First-principles data

compound & symmetry & system & theory & remark & strain perpendicular to the (0001) plane [%] \\
\hline
calcite-type GaBO3 & R-3c & -3% biaxial strain in the (0001) plane & DFT-PBE & - & 2.373 \\
C2 Ge1 Si2 & R3m, rhombohedral & -0.8% biaxial strain in the (0001) plane & DFT-PBEsol & - & 0.262 \\
Ge2 Sc2 Te5 & P-3m1, trigonal & +2.4% biaxial strain in the (0001) plane & rev-vdW-DF2 & - & -1.734 \\
Bi2 Sb1 Te3 & P-3m1, trigonal & -2.4% biaxial strain in the (0001) plane & DFT-r2SCAN & - & 6.032 \\
hcp iridium & P6$_{3}$/mmc, hexagonal & -2% biaxial strain in the (0001) plane & DFT-r2SCAN & - & 1.770 \\
Ba1 Tl2 & P6$_{3}$/mmc, hexagonal & +1.5% biaxial strain in the (0001) plane & DFT-PBEsol & - & -0.995 \\
Hf3 S1 Se5 & R3, rhombohedral & -0.5% biaxial strain in the (0001) plane & r2SCAN+D3(BJ) & - & 0.230 \\
C2 Ge1 Sn1 Ta2 & P3m1, trigonal & -1% biaxial strain in the (0001) plane & DFT (LDA) & - & 0.797 \\
Sb$_{2}$Te$_{3}$ (antimony(III) telluride) & R-3m, rhombohedral & +2% biaxial strain in the (0001) plane & PBE+D3(BJ) & - & -2.131 \\
CdI2-type palladium ditelluride & - & -1% biaxial strain in the (0001) plane & DFT-PBE & - & 1.115 \\
Hf5CN4 & R-3m & -1.5% biaxial strain in the (0001) plane & DFT (LDA) & - & 1.267 \\
Au1 Ni1 Sn2 & P-6m2, hexagonal & -1.2% biaxial strain in the (0001) plane & DFT-PBE & - & 1.222 \\
C3 N1 Ti4 & R-3m, rhombohedral & -3% biaxial strain in the (0001) plane & DFT-PBE & - & 1.578 \\
4H-ZnS & P63mc & +3% biaxial strain in the (0001) plane & DFT-r2SCAN & - & -1.770 \\
Cr1 N4 Nb1 W2 & P3m1, trigonal & -2% biaxial strain in the (0001) plane & DFT-r2SCAN & - & 1.031 \\
Zr4Ge3Sn & P3m1 & +2.4% biaxial strain in the (0001) plane & DFT-PBEsol & - & -1.938 \\
hexagonal-diamond germanium & - & -0.75% biaxial strain in the (0001) plane & DFT-PBEsol & - & 0.342 \\
Bi2 Fe1 O6 Sc1 & R3, rhombohedral & +1.5% biaxial strain in the (0001) plane & DFT-PBEsol & not the ground state & -1.170 \\
In1 N3 Sc1 Y1 & P3m1, trigonal & -1.5% biaxial strain in the (0001) plane & DFT-PBE & - & 0.786 \\
Ge2 Sb1 Te5 Y1 & P3m1, trigonal & -1.5% biaxial strain in the (0001) plane & rev-vdW-DF2 & - & 1.168 \\
Ge4 Si5 Sn1 & R3m, rhombohedral & +1.6% biaxial strain in the (0001) plane & DFT-PBE & - & -0.586 \\
Cd1 S2 Zn1 & P3m1, trigonal & +2% biaxial strain in the (0001) plane & DFT-PBEsol & - & -1.461 \\
Al2 B2 Ba1 O7 & R32, rhombohedral & -3% biaxial strain in the (0001) plane & DFT-PBEsol & - & 3.654 \\
In2 N5 Sc2 Y1 & R3m, rhombohedral & +3% biaxial strain in the (0001) plane & DFT-PBE & - & -1.551 \\